Calculated properties

In2AlAsSb2 [P3m1], (11-20) surface, 4.4 Å film / DFT-PBEsol / electron affinity: 3.8 eV
GeSSe [P3m1], ultrathin sheet, 1 monolayer / PBE+D3(BJ) (remark: doubtful) / electron affinity: 5.5 eV
SnBiSbTe4 [R3m], ultrathin sheet, 1 monolayer / rev-vdW-DF2 / electron affinity: 4.5 eV
H4SnN2F2 [C2/m], ultrathin sheet, 2-layer-thick film / HSE06@PBE / electron affinity: 2.0 eV
ordered Ge0.5Si0.5O2(0 0 1) slab [P-421m], film thickness 11.1 Å / DFT (LDA) / electron affinity: 5.6 eV
C(1 1 1) slab [Fd-3m], 12.3 Å thick hydrogen-passivated film / DFT-PBEsol / electron affinity: 0.8 eV
AgSbTe2 [R-3m], (11-20) surface, 4.4 Å film / DFT-PBE / electron affinity: 3.6 eV
BiSb3Te6 [Cm], ultrathin sheet, 1 monolayer / PBE+D3(BJ) / electron affinity: 4.2 eV